Computed values

With GGA-PBEsol, we obtain for Sn₂Ge₃Se₂Te₃ [Cm, no. 8] (+1.5% (001) biaxial strain) a longest Sn bond length in the first coordination shell of 3.238 Å and a lattice strain Δd/d_0 of the (001) planes of -0.629 %.

With GGA-PBEsol, we obtain for Mg₁₄SnSb [Amm2, no. 38] a longest Sn bond length in the first coordination shell of 3.401 Å.

Calculations on lead metastannate [Amm2, no. 38] (-1% [001] uniaxial strain) with GGA-PBE yield a longest Sn bond length in the first coordination shell of 2.126 Å and a strain averaged over the two transverse directions of 0.234 %.

With GGA-PBE, we obtain for Ca₂SnTeO₆ [C2/m, no. 12] (+0.5% (001) biaxial strain) a longest Sn bond length in the first coordination shell of 2.135 Å and a lattice strain Δd/d_0 of the (001) planes of -0.446 %.

Calculations on ordered Sn₀.₂₅Si₀.₂₅Ge₀.₅ [Pm, no. 6] (+1.5% (100) biaxial strain) with r²SCAN yield a longest Sn bond length in the first coordination shell of 2.676 Å and a lattice strain Δd/d_0 of the (100) planes of -0.770 %.

Calculations on MgSnZn₂O₄ [Cm, no. 8] (+4.5% [001] uniaxial strain) with rev-vdW-DF2 yield a longest Sn bond length in the first coordination shell of 2.373 Å and a strain averaged over the two transverse directions of -1.170 %.

With GGA-PBE, we obtain for SnGeSi₂O₈ [P1, no. 1] (+1% (001) biaxial strain) a longest Sn bond length in the first coordination shell of 1.975 Å and a lattice strain Δd/d_0 of the (001) planes of -0.238 %.

Calculations on BaPbSn2O6 [Pmm2] with GGA-PBE yield a longest Sn bond length in the first coordination shell of 2.121 Å.

With GGA-PBE, we obtain for Au₁₀SnBi [C2, no. 5] (-0.8% [100] uniaxial strain) a longest Sn bond length in the first coordination shell of 3.018 Å and a strain averaged over the two transverse directions of 0.382 %.

Calculations on epsilon-Ag₃Sn [Pmmn, no. 59] (+1.5% (010) biaxial strain) with GGA-PBEsol yield a longest Sn bond length in the first coordination shell of 3.004 Å and a lattice strain Δd/d_0 of the (010) planes of -1.298 %.

Calculations on SnGeSeTe [Pmn2₁, no. 31] (+1.5% [100] uniaxial strain) with rev-vdW-DF2 yield a longest Sn bond length in the first coordination shell of 3.498 Å and a strain averaged over the two transverse directions of -0.532 %.

Calculations on potassium orthostannate [P1̄, no. 2] with GGA-PBEsol yield a longest Sn bond length in the first coordination shell of 1.992 Å.

With GGA-PBE, we obtain for Ag₃CuIn₂Sn₂ [Pm, no. 6] (+2.4% (100) biaxial strain) a longest Sn bond length in the first coordination shell of 3.782 Å and a lattice strain Δd/d_0 of the (100) planes of -2.823 %.

Calculations on MgCo₂Sn₂S₂ [C2/m, no. 12] (-3% (001) biaxial strain) with GGA-PBE yield a longest Sn bond length in the first coordination shell of 3.109 Å and a lattice strain Δd/d_0 of the (001) planes of 3.007 %.

With GGA-PBEsol, we obtain for ordered Sn₀.₅Ge₀.₅O₂ [Pmn2₁, no. 31] (-1% [100] uniaxial strain) a longest Sn bond length in the first coordination shell of 2.083 Å and a strain averaged over the two transverse directions of 0.362 %.

Calculations on WSnSe4 [Pmn21] (at 4 GPa) with rev-vdW-DF2 yield a longest Sn bond length in the first coordination shell of 2.816 Å and a (V − V_0)/V_0 of -8.631 %.